Computed values

[HSE06 hybrid DFT] SiO₂ on (001) silicon (model 3), O atom (bonded to 2 Si at 1.62 to 1.64 Å with an angle of 132°; 3.9 Å from the defect's centre; 1.7 Å into the Si from the interface) at a regular Si-Si bond with added H (charge -1; 0.5 Å into the Si from the interface) in a stack (remark: one small model of the interface; the passivant doesn't stay bonded at the defect; the named bond stays whole, and another breaks): ground-state intrinsic atomic orbital (IAO) charge on the oxygen atom = -0.92 e
[HSE06 hybrid DFT] Al₂O₃/SiO₂/(001) Si heterostructure, O atom (bonded to 1 Si at 1.64 Å and 2 Al at 1.87 to 1.92 Å; 0.5 Å into the amorphous SiO2 from the SiO2/Al2O3 interface nearest the channel's lower face) in a stack (remark: one small model of the interface): ground-state intrinsic atomic orbital (IAO) charge on the oxygen atom = -0.89 e
[HSE06 hybrid DFT] HfO₂/SiO₂/(110) Si heterostructure, O atom (bonded to 2 Si at 1.61 to 1.67 Å with an angle of 141°; 3.3 Å from the defect's centre; 0.6 Å into the amorphous SiO2 from the Si/SiO2 interface at the channel's lower face) at a Si dangling bond (backed by three Si, a centre of the Pb family) (charge -1; 0.6 Å into the Si from the Si/SiO2 interface at the channel's lower face) in a stack (remark: one small model of the interface): ground-state intrinsic atomic orbital (IAO) charge on the oxygen atom = -0.90 e
[HSE06 hybrid DFT] amorphous SiO2 on amorphous InGaZnO4 (model 2), O atom (bonded to 3 Si at 1.75 to 1.88 Å; 4.6 Å from the defect's centre; 4.8 Å into the amorphous SiO2 from the interface) at an O vacancy (charge +2; 4.4 Å into the amorphous SiO2 from the interface) in a stack (remark: one small model of the interface; not converged with the cell's size): ground-state intrinsic atomic orbital (IAO) charge on the oxygen atom = -0.84 e
[HSE06 hybrid DFT] a-Y₂O₃-coated a-SiO₂, O atom (bonded to 5 Y at 2.17 to 2.79 Å; 5.0 Å into the amorphous Y2O3 from the interface) in a stack (remark: one small model of the interface): ground-state intrinsic atomic orbital (IAO) charge on the oxygen atom = -0.80 e
[HSE06 hybrid DFT] Si2N2O on Si(001), O atom (bonded to 2 Si at 1.63 to 1.65 Å with an angle of 110°; 3.6 Å into the amorphous Si2N2O from the interface) in a stack (remark: one small model of the interface): ground-state intrinsic atomic orbital (IAO) charge on the oxygen atom = -0.92 e
[HSE06 hybrid DFT] o-Hf₀.₅Zr₀.₅O₂(100) on a-SiO₂, O atom (bonded to 2 Hf at 1.99 to 2.54 Å and 1 Zr at 2.04 Å; 2.7 Å from the defect's centre; 3.1 Å into the orthorhombic Hf0.5Zr0.5O2 from the interface) at an O vacancy (charge -2; 5.7 Å into the orthorhombic Hf0.5Zr0.5O2 from the interface) in a stack (remark: one small model of the interface; the alloy is an ordered stand-in): ground-state intrinsic atomic orbital (IAO) charge on the oxygen atom = -0.76 e
[HSE06 hybrid DFT] a-HfO₂-coated a-InGaZn₄O₇, O atom (bonded to 1 H at 0.97 Å, 2 Zn at 2.10 to 2.12 Å and 1 Hf at 2.25 Å; bonded to the added H; 1.3 Å into the amorphous InGaZn4O7 from the interface) at an O vacancy with added 2 H (charge +4; 1.2 Å into the amorphous InGaZn4O7 from the interface) in a stack (remark: one small model of the interface; includes a wider rearrangement of the stack; the passivant doesn't stay bonded at the defect): ground-state intrinsic atomic orbital (IAO) charge on the oxygen atom = -0.96 e
[HSE06 hybrid DFT] amorphous HfO2 on amorphous InGa3Zn2O8, O atom (bonded to 2 Ga at 1.84 to 1.91 Å and 1 In at 2.16 Å; 3.1 Å into the amorphous InGa3Zn2O8 from the interface) in a stack (remark: one small model of the interface): ground-state intrinsic atomic orbital (IAO) charge on the oxygen atom = -0.80 e
[HSE06 hybrid DFT] amorphous La2O3 on amorphous HfO2, O atom (bonded to 4 Hf at 2.14 to 2.33 Å; 3.1 Å into the amorphous HfO2 from the interface) in a stack (remark: one small model of the interface): ground-state intrinsic atomic orbital (IAO) charge on the oxygen atom = -0.80 e
[HSE06 on HSE06+D3(BJ) geometries] monolayer WSe₂ capped with amorphous Al₂O₃, O atom (bonded to 2 Al at 1.69 to 1.72 Å with an angle of 117°; 1.7 Å into the amorphous Al2O3 from the interface) in a stack (remark: one small model of the interface): ground-state intrinsic atomic orbital (IAO) charge on the oxygen atom = -0.97 e
[HSE06 hybrid DFT] a-HfO₂-coated a-In₂O₃, O atom (bonded to 2 Hf at 2.04 to 2.17 Å and 1 In at 2.32 Å; 0.3 Å into the amorphous In2O3 from the interface) in a stack (remark: one small model of the interface): ground-state intrinsic atomic orbital (IAO) charge on the oxygen atom = -0.78 e
[HSE06 hybrid DFT] monoclinic ZrO₂(001) film on an amorphous SiO₂ substrate, O atom (bonded to 3 Zr at 2.05 to 2.10 Å; 5.9 Å into the monoclinic ZrO2 from the interface) in a stack (remark: one small model of the interface): ground-state intrinsic atomic orbital (IAO) charge on the oxygen atom = -0.78 e
[HSE06 hybrid DFT] amorphous Al₂O₃ on cubic bixbyite In₂O₃(001), O atom (bonded to 2 Al at 1.93 to 1.98 Å and 2 In at 2.14 to 2.17 Å; at the interface) in a stack (remark: one small model of the interface): ground-state intrinsic atomic orbital (IAO) charge on the oxygen atom = -0.83 e
[HSE06 hybrid DFT] amorphous SiO2 on β-Ga2O3(-201), O atom (bonded to 2 Si at 1.62 to 1.64 Å with an angle of 154°; 6.2 Å into the amorphous SiO2 from the interface) in a stack (remark: one small model of the interface): ground-state intrinsic atomic orbital (IAO) charge on the oxygen atom = -0.91 e
[HSE06 hybrid DFT] SiO₂ on (110)-oriented Si₀.₇₅Ge₀.₂₅ strained to match the silicon lattice, O atom (bonded to 2 Si at 1.61 to 1.64 Å with an angle of 137°; 2.6 Å from the defect's centre; 5.4 Å into the amorphous SiO2 from the interface) at an O vacancy (charge 0; 4.7 Å into the amorphous SiO2 from the interface) in a stack (remark: one small model of the interface): ground-state intrinsic atomic orbital (IAO) charge on the oxygen atom = -0.92 e
[HSE06 hybrid DFT] nitrided SiO₂ film on the polar 4H-SiC surfaces, O atom (bonded to 2 Si at 1.63 to 1.64 Å with an angle of 155°; 2.6 Å from the defect's centre; 5.4 Å into the amorphous SiO2 from the interface at the Si face (0001) of 4H-SiC) at an O vacancy (charge 0; 4.6 Å into the amorphous SiO2 from the interface at the Si face (0001) of 4H-SiC) in a stack (remark: one small model of the interface): ground-state intrinsic atomic orbital (IAO) charge on the oxygen atom = -0.91 e
[HSE06 hybrid DFT] amorphous ZrO2 on amorphous Al2O3, O atom (bonded to 4 Zr at 2.18 to 2.44 Å; 2.1 Å into the amorphous ZrO2 from the interface) in a stack (remark: one small model of the interface): ground-state intrinsic atomic orbital (IAO) charge on the oxygen atom = -0.86 e
[HSE06 hybrid DFT] a-Al₂O₃/β-Ga₂O₃(2̄01), O atom (bonded to 4 Ga at 1.91 to 2.11 Å; 5.9 Å into the β-Ga2O3 from the interface) in a stack (remark: one small model of the interface; the glass has partly ordered): ground-state intrinsic atomic orbital (IAO) charge on the oxygen atom = -0.74 e
[HSE06 hybrid DFT] overlayer of Al₂O₃ on (001)-oriented InP terminated by indium atoms, O atom (bonded to 2 Al at 1.72 to 1.81 Å with an angle of 137°; 2.7 Å into the amorphous Al2O3 from the interface) in a stack (remark: one small model of the interface): ground-state intrinsic atomic orbital (IAO) charge on the oxygen atom = -0.94 e
[HSE06 on HSE06+D3(BJ) geometries] monolayer WS₂ capped with amorphous HfO₂, O atom (bonded to 3 Hf at 2.15 to 2.31 Å; 0.0 Å from the defect's centre; 2.0 Å into the amorphous HfO2 from the interface) at an O dangling bond (backed by three Hf) (charge -1; 2.0 Å into the amorphous HfO2 from the interface) in a stack (remark: one small model of the interface): ground-state intrinsic atomic orbital (IAO) charge on the oxygen atom = -0.88 e
[HSE06 hybrid DFT] a-HfO₂-coated a-Al₂O₃, O atom (bonded to 1 Al at 1.75 Å and 2 Hf at 2.01 to 2.56 Å; 3.1 Å from the defect's centre; 1.3 Å into the amorphous Al2O3 from the interface) at an O vacancy (charge 0; 0.5 Å into the amorphous Al2O3 from the interface) in a stack (remark: one small model of the interface): ground-state intrinsic atomic orbital (IAO) charge on the oxygen atom = -0.81 e
[HSE06 hybrid DFT] a-Al₂O₃-coated a-In₃GaZn₂O₈, O atom (bonded to 1 N at 1.54 Å and 2 Al at 1.79 to 1.80 Å; bonded to the added N; 4.3 Å into the amorphous Al2O3 from the interface) at an O vacancy with added N (charge +1; 5.2 Å into the amorphous Al2O3 from the interface) in a stack (remark: one small model of the interface; includes a wider rearrangement of the stack): ground-state intrinsic atomic orbital (IAO) charge on the oxygen atom = -0.59 e
[HSE06 hybrid DFT] monoclinic HfO₂(001) film on an amorphous SiO₂ substrate, O atom (bonded to 1 H at 0.96 Å and 2 Hf at 2.10 to 2.15 Å; bonded to the added H; 0.5 Å into the monoclinic HfO2 from the interface) at interstitial H (charge +1; 0.4 Å into the amorphous SiO2 from the interface) in a stack (remark: one small model of the interface): ground-state intrinsic atomic orbital (IAO) charge on the oxygen atom = -0.74 e
[HSE06 hybrid DFT] Hf₀.₅Zr₀.₅O₂/SiO₂/(001) Si heterostructure, O atom (bonded to 2 Zr at 2.03 to 2.09 Å and 1 Hf at 2.12 Å; 4.1 Å into the amorphous Hf0.5Zr0.5O2 from the SiO2/Hf0.5Zr0.5O2 interface nearest the channel's upper face) in a stack (remark: one small model of the interface): ground-state intrinsic atomic orbital (IAO) charge on the oxygen atom = -0.77 e
[HSE06 hybrid DFT] a-Al₂O₃-coated a-InGa₃Zn₂O₈, O atom (bonded to 3 Ga at 1.83 to 1.93 Å; 6.1 Å into the amorphous InGa3Zn2O8 from the interface) in a stack (remark: one small model of the interface): ground-state intrinsic atomic orbital (IAO) charge on the oxygen atom = -0.76 e
[HSE06 hybrid DFT] amorphous Al2O3 on amorphous InGaZnO4, O atom (bonded to 1 H at 0.97 Å, 1 Ga at 1.86 Å and 1 Al at 2.06 Å; bonded to the added H; 0.7 Å into the amorphous InGaZnO4 from the interface) at an O vacancy with added 2 H (charge +4; 1.8 Å into the amorphous InGaZnO4 from the interface) in a stack (remark: one small model of the interface; includes a wider rearrangement of the stack; atoms move off their sites; the passivant doesn't stay bonded at the defect; the defect has rebonded away from its first site): ground-state intrinsic atomic orbital (IAO) charge on the oxygen atom = -0.71 e
[HSE06 hybrid DFT] HfO₂/GaN(0001), O atom (bonded to 3 Hf at 2.02 to 2.14 Å; 4.0 Å into the amorphous HfO2 from the interface at the Ga face (0001) of GaN) in a stack (remark: one small model of the interface): ground-state intrinsic atomic orbital (IAO) charge on the oxygen atom = -0.76 e
[HSE06 hybrid DFT] heterostructure of Al₂O₃ on 4H-SiC with (0001) substrate orientation, O atom (bonded to 3 Al at 1.78 to 1.81 Å; 1.7 Å into the amorphous Al2O3 from the interface at the C face (000-1) of 4H-SiC) in a stack (remark: one small model of the interface): ground-state intrinsic atomic orbital (IAO) charge on the oxygen atom = -0.89 e
[HSE06 on HSE06+D3(BJ) geometries] monolayer MoS₂ capped with amorphous HfO₂, O atom (bonded to 4 Hf at 2.06 to 2.30 Å; 5.9 Å into the amorphous HfO2 from the interface) in a stack (remark: one small model of the interface): ground-state intrinsic atomic orbital (IAO) charge on the oxygen atom = -0.76 e
[HSE06 hybrid DFT] Al2O3 on Ge(001), O atom (bonded to 2 Ge at 1.81 to 1.84 Å and 1 Al at 2.07 Å; at the interface) in a stack (remark: one small model of the interface): ground-state intrinsic atomic orbital (IAO) charge on the oxygen atom = -0.78 e
[HSE06 hybrid DFT] a-Al₂O₃-coated a-SiO₂, O atom (bonded to 1 Si at 1.64 Å and 1 Al at 1.68 Å with an angle of 129°; 3.5 Å from the defect's centre; 0.7 Å into the amorphous SiO2 from the interface) at interstitial H (charge +1; 1.5 Å into the amorphous SiO2 from the interface) in a stack (remark: one small model of the interface; includes a wider rearrangement of the stack): ground-state intrinsic atomic orbital (IAO) charge on the oxygen atom = -0.93 e